Relaxed structures from a DFT study of SiCl3N(C(CH3)(NCH(CH3)2))(CH(CH3)2) adsorbed on Ni/Si-terminated NiSi(010) (axes b < a < c)

They can include metastable forms and reference structures, such as a clean host or a free molecule. Learned potentials proposed many of the starting structures, and made any amorphous part.

A slab (C8Cl3H17N2Ni60Si61), relaxed in rev-vdW-DF2 with the first 48 atoms held:
151
Lattice="15.2252 0 0 -4.7476 11.3801 0 0 0 25" pbc="T T F"
Ni 6.304 1.151 6
Ni 13.917 1.151 6
Ni 0.941 2.584 6
Ni 8.554 2.584 6
Si 3.21 2.788 6
Si 10.822 2.788 6
Si -1.292 3.429 6
Si 6.32 3.429 6
Ni 2.184 4.944 6
Ni 9.797 4.944 6
Ni 4.434 6.378 6
Ni 12.046 6.378 6
Si -0.91 6.582 6
Si 6.702 6.582 6
Si 2.2 7.222 6
Si 9.813 7.222 6
Ni -1.936 8.738 6
Ni 5.677 8.738 6
Ni 0.314 10.171 6
Ni 7.926 10.171 6
Si 2.582 10.375 6
Si 10.195 10.375 6
Si -1.92 11.015 6
Si 5.693 11.015 6
Si 4.785 0.365 7.682
Si 12.397 0.365 7.682
Si 0.283 1.005 7.682
Si 7.895 1.005 7.682
Ni 2.552 1.209 7.682
Ni 10.164 1.209 7.682
Ni 4.801 2.643 7.682
Ni 12.414 2.643 7.682
Si 0.665 4.158 7.682
Si 8.277 4.158 7.682
Si 3.775 4.798 7.682
Si 11.388 4.798 7.682
Ni -1.569 5.003 7.682
Ni 6.044 5.003 7.682
Ni 0.681 6.436 7.682
Ni 8.294 6.436 7.682
Si 4.157 7.952 7.682
Si 11.77 7.952 7.682
Si -0.345 8.592 7.682
Si 7.268 8.592 7.682
Ni 1.924 8.796 7.682
Ni 9.537 8.796 7.682
Ni -3.439 10.229 7.682
Ni 4.174 10.229 7.682
Ni 13.943 1.102 9.349
Si 10.743 2.813 9.295
Si -1.22 3.374 9.274
Ni 12.007 6.394 9.347
Si -0.972 6.641 9.272
Si 2.258 7.171 9.283
Si 2.529 10.435 9.289
Si 5.741 10.967 9.306
Ni 6.262 1.176 9.374
Ni 0.979 2.543 9.365
Ni 8.492 2.597 9.393
Si 3.263 2.745 9.425
Si 6.256 3.451 9.409
Ni 2.202 4.898 9.355
Ni 9.754 4.953 9.377
Ni 4.458 6.344 9.361
Si 6.73 6.546 9.395
Si 9.774 7.232 9.388
Ni 5.706 8.693 9.391
Ni -1.975 8.763 9.357
Ni 7.951 10.131 9.361
Ni 0.27 10.204 9.37
Si 10.22 10.334 9.39
Si -1.95 11.038 9.389
Ni 12.424 2.634 10.81
Ni 0.661 6.454 10.831
Ni 10.167 1.171 10.927
Ni -1.545 4.998 10.851
Ni 1.928 8.804 10.851
Ni 4.158 10.237 10.893
Si 12.371 0.368 10.988
Si 7.883 0.972 11.03
Si 0.607 4.176 10.967
Si 11.442 4.77 10.956
Si 4.094 7.983 10.968
Si -0.328 8.563 10.981
Si 4.855 0.4 11.143
Si 0.279 1.024 11.096
Ni 2.567 1.164 11.144
Si 8.226 4.171 11.104
Si 3.757 4.827 11.089
Ni 6.037 4.999 11.139
Si 11.823 7.948 11.098
Si 7.296 8.568 11.11
Ni 9.566 8.756 11.136
Ni -3.466 10.235 11.134
Ni 8.263 6.442 11.155
Ni 4.776 2.693 11.251
Ni 8.621 2.497 12.518
Si 10.933 2.784 12.532
Ni 9.876 4.821 12.517
Ni 1.991 5.061 12.519
Ni 5.583 8.706 12.516
Ni 13.778 1.235 12.552
Ni 0.742 2.665 12.592
Si 2.949 2.947 12.621
Ni 12.194 6.228 12.554
Ni 4.205 6.473 12.555
Si 10.039 7.041 12.625
Ni -1.839 8.592 12.608
Ni 0.43 10.034 12.555
Ni 7.808 10.206 12.583
Si 5.658 11.007 12.635
Ni 6.391 1.087 12.697
Si -1.407 3.55 12.657
Si -0.743 6.548 12.665
Si 2.069 7.375 12.661
Si 2.693 10.381 12.682
Si 10.032 10.532 12.673
Si -1.738 10.833 12.661
Si 6.492 6.552 12.805
Si 6.491 3.422 12.855
H 4.23 4.965 14.15
N 6.708 5.853 14.418
H 8.836 2.056 14.641
C 6.272 4.448 14.617
H 7.949 8.32 14.795
H 8.711 4.604 14.9
H 4.34 3.44 15.036
C 4.78 4.446 14.958
H 5.468 8.434 14.987
H 10.321 2.851 15.241
Cl 5.498 1.041 15.437
C 9.274 2.621 15.491
H 8.879 6.998 15.547
C 6.703 6.741 15.619
C 7.966 7.603 15.636
N 7.019 3.773 15.741
H 4.522 7.096 15.675
C 8.513 3.921 15.751
C 5.468 7.646 15.761
H 4.582 4.987 15.893
H 9.28 1.95 16.358
H 6.719 6.059 16.485
H 8.024 8.191 16.565
Si 6.236 2.557 16.676
H 5.491 8.147 16.742
H 10.112 4.814 16.895
C 9.044 4.58 17.028
H 8.52 5.511 17.269
Cl 4.669 3.174 17.863
H 8.956 3.903 17.889
Cl 7.453 1.612 18.033

A slab (C8Cl3H17N2Ni60Si61), relaxed in rev-vdW-DF2 with the first 48 atoms held:
151
Lattice="15.2252 0 0 -4.7476 11.3801 0 0 0 25" pbc="T T F"
Ni 6.304 1.151 6
Ni 13.917 1.151 6
Ni 0.941 2.584 6
Ni 8.554 2.584 6
Si 3.21 2.788 6
Si 10.822 2.788 6
Si -1.292 3.429 6
Si 6.32 3.429 6
Ni 2.184 4.944 6
Ni 9.797 4.944 6
Ni 4.434 6.378 6
Ni 12.046 6.378 6
Si -0.91 6.582 6
Si 6.702 6.582 6
Si 2.2 7.222 6
Si 9.813 7.222 6
Ni -1.936 8.738 6
Ni 5.677 8.738 6
Ni 0.314 10.171 6
Ni 7.926 10.171 6
Si 2.582 10.375 6
Si 10.195 10.375 6
Si -1.92 11.015 6
Si 5.693 11.015 6
Si 4.785 0.365 7.682
Si 12.397 0.365 7.682
Si 0.283 1.005 7.682
Si 7.895 1.005 7.682
Ni 2.552 1.209 7.682
Ni 10.164 1.209 7.682
Ni 4.801 2.643 7.682
Ni 12.414 2.643 7.682
Si 0.665 4.158 7.682
Si 8.277 4.158 7.682
Si 3.775 4.798 7.682
Si 11.388 4.798 7.682
Ni -1.569 5.003 7.682
Ni 6.044 5.003 7.682
Ni 0.681 6.436 7.682
Ni 8.294 6.436 7.682
Si 4.157 7.952 7.682
Si 11.77 7.952 7.682
Si -0.345 8.592 7.682
Si 7.268 8.592 7.682
Ni 1.924 8.796 7.682
Ni 9.537 8.796 7.682
Ni -3.439 10.229 7.682
Ni 4.174 10.229 7.682
Si 10.732 2.895 9.225
Si 2.469 10.454 9.233
Si 5.798 10.903 9.218
Si -1.187 3.37 9.252
Si -0.987 6.654 9.281
Si 2.266 7.13 9.26
Ni 13.959 1.096 9.351
Ni 6.236 1.196 9.379
Ni 0.987 2.538 9.38
Ni 8.48 2.623 9.365
Si 3.262 2.728 9.422
Si 6.265 3.492 9.434
Ni 2.235 4.875 9.395
Ni 9.739 4.99 9.363
Ni 4.476 6.311 9.376
Ni 11.97 6.424 9.411
Si 6.747 6.505 9.42
Si 9.743 7.271 9.421
Ni 5.714 8.648 9.369
Ni -2.003 8.766 9.387
Ni 7.968 10.104 9.377
Ni 0.232 10.198 9.362
Si 10.232 10.316 9.412
Si -1.996 11.046 9.419
Ni 10.181 1.196 10.66
Ni 12.416 2.664 10.712
Ni 4.153 10.227 10.691
Ni -1.556 4.996 10.81
Ni 0.668 6.457 10.842
Ni 1.927 8.776 10.765
Si 12.331 0.412 10.921
Si 7.942 0.913 10.919
Si 4.104 7.963 10.941
Si 0.625 4.194 10.985
Si 11.419 4.721 10.956
Si -0.327 8.551 10.974
Si 4.832 0.348 11.148
Si 0.244 1.079 11.144
Ni 2.556 1.156 11.204
Ni 4.781 2.643 11.205
Si 8.405 4.157 11.155
Si 3.841 4.864 11.173
Ni 8.26 6.453 11.185
Si 11.719 7.953 11.179
Si 7.207 8.596 11.162
Ni 9.506 8.757 11.215
Ni -3.52 10.245 11.218
Ni 6.139 4.957 11.294
Ni 8.851 2.267 12.518
Si 6.661 3.059 12.534
Ni 2.041 5.105 12.537
Ni 12.107 6.195 12.527
Ni 5.369 8.962 12.525
Ni 0.504 9.973 12.545
Ni 6.512 0.844 12.607
Ni 13.604 1.378 12.566
Ni 0.752 2.697 12.617
Si 2.973 2.989 12.647
Si -0.799 6.479 12.633
Ni 4.352 6.537 12.624
Si 2.189 7.42 12.636
Ni -1.847 8.542 12.591
Si 2.869 10.141 12.645
Ni 7.642 10.33 12.566
Si 9.863 10.641 12.605
Si 5.489 11.299 12.591
Si 11.177 2.567 12.662
Si -1.339 3.672 12.687
Ni 10.019 4.592 12.655
Si -1.688 10.772 12.67
Si 9.847 6.866 12.821
Si 6.627 6.859 12.888
H 8.013 9.263 14.223
H 7.479 4.813 14.384
N 9.152 6.923 14.437
C 7.69 7.172 14.643
H 4.996 4.979 14.677
H 11.402 8.579 14.827
H 5.595 3.323 14.959
H 11.903 6.16 14.996
C 7.475 8.65 14.977
H 6.414 8.937 14.979
C 5.613 4.357 15.347
C 7.057 4.864 15.408
H 10.678 4.995 15.547
C 10.03 7.092 15.634
C 11.095 5.995 15.732
N 7.141 6.322 15.737
C 10.715 8.464 15.684
H 10.003 9.3 15.665
H 8.049 2.983 15.77
H 7.922 8.928 15.94
C 7.941 3.96 16.269
H 5.138 4.331 16.335
H 8.943 4.39 16.391
H 9.363 6.99 16.505
H 11.316 8.552 16.603
H 11.555 6.008 16.733
Cl 4.606 7.921 16.732
Si 6.374 6.947 17.151
H 7.514 3.788 17.264
Cl 7.535 8.238 18.276
Cl 5.895 5.486 18.514

A slab (C8Cl3H17N2Ni60Si61), relaxed in rev-vdW-DF2 with the first 48 atoms held:
151
Lattice="15.2252 0 0 -4.7476 11.3801 0 0 0 25" pbc="T T F"
Ni 6.304 1.151 6
Ni 13.917 1.151 6
Ni 0.941 2.584 6
Ni 8.554 2.584 6
Si 3.21 2.788 6
Si 10.822 2.788 6
Si -1.292 3.429 6
Si 6.32 3.429 6
Ni 2.184 4.944 6
Ni 9.797 4.944 6
Ni 4.434 6.378 6
Ni 12.046 6.378 6
Si -0.91 6.582 6
Si 6.702 6.582 6
Si 2.2 7.222 6
Si 9.813 7.222 6
Ni -1.936 8.738 6
Ni 5.677 8.738 6
Ni 0.314 10.171 6
Ni 7.926 10.171 6
Si 2.582 10.375 6
Si 10.195 10.375 6
Si -1.92 11.015 6
Si 5.693 11.015 6
Si 4.785 0.365 7.682
Si 12.397 0.365 7.682
Si 0.283 1.005 7.682
Si 7.895 1.005 7.682
Ni 2.552 1.209 7.682
Ni 10.164 1.209 7.682
Ni 4.801 2.643 7.682
Ni 12.414 2.643 7.682
Si 0.665 4.158 7.682
Si 8.277 4.158 7.682
Si 3.775 4.798 7.682
Si 11.388 4.798 7.682
Ni -1.569 5.003 7.682
Ni 6.044 5.003 7.682
Ni 0.681 6.436 7.682
Ni 8.294 6.436 7.682
Si 4.157 7.952 7.682
Si 11.77 7.952 7.682
Si -0.345 8.592 7.682
Si 7.268 8.592 7.682
Ni 1.924 8.796 7.682
Ni 9.537 8.796 7.682
Ni -3.439 10.229 7.682
Ni 4.174 10.229 7.682
Ni 13.889 1.17 9.343
Si 3.176 2.822 9.312
Si 6.356 3.383 9.316
Si 6.659 6.596 9.324
Si 9.85 7.185 9.311
Si 10.141 10.41 9.295
Si -1.879 10.98 9.307
Ni 6.324 1.111 9.389
Ni 0.911 2.605 9.357
Ni 8.569 2.553 9.357
Si 10.835 2.776 9.366
Si -1.312 3.447 9.375
Ni 9.807 4.914 9.352
Ni 2.159 4.965 9.376
Ni 4.398 6.391 9.386
Ni 12.066 6.351 9.357
Si -0.879 6.554 9.399
Si 2.158 7.243 9.399
Ni -1.929 8.706 9.35
Ni 5.649 8.736 9.372
Ni 0.33 10.149 9.36
Ni 7.893 10.175 9.361
Si 2.606 10.342 9.399
Si 5.654 11.006 9.376
Ni 2.549 1.216 10.91
Ni 6.075 4.957 10.948
Ni 8.296 6.422 10.918
Ni 9.56 8.783 10.936
Ni -3.468 10.235 10.881
Si 4.735 0.383 11.001
Si 0.29 0.993 10.996
Ni 4.798 2.639 10.954
Si 8.275 4.149 11.019
Si 3.803 4.761 11.003
Si 11.735 7.955 10.993
Si 7.311 8.552 10.996
Si 12.45 0.396 11.055
Si 7.918 0.976 11.095
Ni 10.185 1.199 11.059
Ni 12.393 2.664 11.085
Si 0.674 4.188 11.081
Si 11.383 4.815 11.079
Ni -1.563 4.981 11.103
Si 4.122 7.974 11.091
Si -0.349 8.604 11.061
Ni 1.924 8.793 11.137
Ni 0.655 6.481 11.181
Ni 4.138 10.242 11.163
Ni 6.247 1.089 12.543
Ni 4.479 6.29 12.499
Ni 5.736 8.648 12.548
Ni -2.058 8.792 12.534
Ni 8.016 10.094 12.534
Ni 13.975 1.071 12.602
Ni 0.99 2.514 12.551
Ni 8.482 2.58 12.593
Si 6.335 3.387 12.646
Ni 2.227 4.922 12.564
Ni 9.712 4.974 12.581
Ni 11.932 6.415 12.594
Si 6.746 6.575 12.62
Ni 0.135 10.211 12.553
Si 5.897 10.911 12.562
Si -2.025 11.076 12.624
Si 3.237 2.85 12.659
Si 10.718 2.901 12.679
Si -1.166 3.324 12.682
Si -1.075 6.719 12.672
Si 9.792 7.263 12.666
Si 10.289 10.4 12.662
Si 2.319 7.231 12.818
Si 2.408 10.319 12.866
H 4.756 8.765 14.293
N 2.272 7.952 14.431
H 0.361 9.844 14.444
H 1.461 5.204 14.746
C 2.716 9.354 14.671
H 5.483 0.907 14.944
H 4.605 10.448 14.906
H 3.927 5.689 14.963
C 4.207 9.428 14.996
H 3.788 0.395 15.146
H 0.248 6.392 15.285
C 1.232 5.961 15.525
C 0.478 10.197 15.507
C 4.805 0.285 15.555
C 2.327 7.026 15.607
C 3.68 6.33 15.829
N 1.934 9.993 15.77
H -1.477 9.386 15.914
H 4.509 7.027 15.985
H 4.455 9.049 15.995
H -0.153 8.242 16.231
C -0.453 9.294 16.312
H 1.159 5.418 16.48
H 2.114 7.659 16.484
H 4.796 0.684 16.576
H 3.618 5.679 16.716
Cl 8.646 0.804 16.909
Si 2.647 10.58 17.231
H -0.475 9.573 17.374
Cl 3.71 9.171 18.317
Cl 1.268 11.22 18.616

A slab (C8Cl3H17N2Ni60Si61), relaxed in rev-vdW-DF2 with the first 48 atoms held:
151
Lattice="15.2252 0 0 -4.7476 11.3801 0 0 0 25" pbc="T T F"
Ni 6.304 1.151 6
Ni 13.917 1.151 6
Ni 0.941 2.584 6
Ni 8.554 2.584 6
Si 3.21 2.788 6
Si 10.822 2.788 6
Si -1.292 3.429 6
Si 6.32 3.429 6
Ni 2.184 4.944 6
Ni 9.797 4.944 6
Ni 4.434 6.378 6
Ni 12.046 6.378 6
Si -0.91 6.582 6
Si 6.702 6.582 6
Si 2.2 7.222 6
Si 9.813 7.222 6
Ni -1.936 8.738 6
Ni 5.677 8.738 6
Ni 0.314 10.171 6
Ni 7.926 10.171 6
Si 2.582 10.375 6
Si 10.195 10.375 6
Si -1.92 11.015 6
Si 5.693 11.015 6
Si 4.785 0.365 7.682
Si 12.397 0.365 7.682
Si 0.283 1.005 7.682
Si 7.895 1.005 7.682
Ni 2.552 1.209 7.682
Ni 10.164 1.209 7.682
Ni 4.801 2.643 7.682
Ni 12.414 2.643 7.682
Si 0.665 4.158 7.682
Si 8.277 4.158 7.682
Si 3.775 4.798 7.682
Si 11.388 4.798 7.682
Ni -1.569 5.003 7.682
Ni 6.044 5.003 7.682
Ni 0.681 6.436 7.682
Ni 8.294 6.436 7.682
Si 4.157 7.952 7.682
Si 11.77 7.952 7.682
Si -0.345 8.592 7.682
Si 7.268 8.592 7.682
Ni 1.924 8.796 7.682
Ni 9.537 8.796 7.682
Ni -3.439 10.229 7.682
Ni 4.174 10.229 7.682
Si 10.767 2.851 9.286
Si -1.243 3.38 9.304
Si -0.992 6.608 9.293
Si 2.274 7.166 9.272
Ni 0.273 10.189 9.347
Si 2.518 10.437 9.27
Si 5.753 10.962 9.28
Ni 13.947 1.105 9.391
Ni 6.264 1.177 9.358
Ni 0.967 2.544 9.362
Ni 8.509 2.619 9.372
Si 3.236 2.745 9.392
Si 6.288 3.453 9.391
Ni 2.212 4.894 9.35
Ni 9.753 4.97 9.373
Ni 4.473 6.335 9.366
Ni 11.983 6.391 9.394
Si 6.756 6.537 9.426
Si 9.748 7.245 9.409
Ni -1.98 8.747 9.377
Ni 5.696 8.69 9.355
Ni 7.952 10.137 9.361
Si 10.224 10.339 9.395
Si -1.96 11.026 9.389
Ni 10.169 1.218 10.843
Ni 0.69 6.428 10.805
Ni 1.947 8.792 10.843
Ni 4.154 10.248 10.824
Ni 12.398 2.652 10.886
Ni -1.567 4.965 10.922
Si 12.333 0.397 10.965
Si 7.914 0.975 10.978
Si 0.636 4.163 10.987
Si 11.373 4.766 11.032
Si 4.098 7.971 10.966
Si -0.29 8.563 10.954
Si 4.838 0.36 11.101
Si 0.31 0.983 11.112
Ni 2.581 1.169 11.14
Ni 4.773 2.647 11.139
Si 8.354 4.194 11.149
Si 3.772 4.819 11.099
Ni 6.06 4.956 11.148
Si 11.719 7.964 11.106
Si 7.249 8.622 11.091
Ni 9.529 8.792 11.14
Ni -3.471 10.236 11.158
Ni 8.268 6.486 11.254
Ni 13.818 1.124 12.514
Ni 2.041 5.034 12.55
Ni 12.117 6.289 12.52
Si -0.796 6.574 12.531
Ni -1.854 8.613 12.516
Ni 5.478 8.861 12.519
Ni 6.405 0.999 12.608
Ni 8.678 2.44 12.555
Ni 0.817 2.622 12.584
Si -1.335 3.426 12.636
Ni 4.23 6.463 12.593
Si 6.437 6.745 12.619
Ni 0.465 10.016 12.554
Ni 7.693 10.27 12.555
Si -1.691 10.831 12.628
Si 10.943 2.793 12.682
Si 3.04 2.949 12.672
Si 6.509 3.24 12.657
Ni 9.888 4.878 12.708
Si 2.08 7.35 12.655
Si 2.756 10.336 12.664
Si 5.558 11.177 12.66
Si 9.979 10.349 12.803
Si 9.986 7.216 12.856
H 7.716 8.751 14.153
N 10.188 9.651 14.418
C 9.761 8.243 14.617
H 12.357 5.88 14.658
H 0.933 0.746 14.797
H -3.028 8.432 14.916
H 13.677 0.845 14.982
H 7.836 7.224 15.036
C 8.269 8.233 14.959
H -1.396 6.706 15.245
Cl 9.006 4.833 15.411
C -2.436 6.456 15.503
C 0.952 0.031 15.639
C 10.173 10.54 15.618
H -2.878 10.812 15.554
N 10.512 7.571 15.741
H 7.989 10.88 15.664
C 13.679 0.056 15.755
C -3.221 7.742 15.762
H 8.07 8.77 15.895
H -2.413 5.79 16.372
H 10.189 9.859 16.485
H 1.001 0.621 16.567
H 13.693 0.556 16.737
Si 9.739 6.341 16.664
H -1.645 8.647 16.929
C -2.711 8.402 17.048
H -3.247 9.328 17.287
Cl 8.168 6.938 17.856
H -2.803 7.722 17.905
Cl 10.961 5.388 18.009
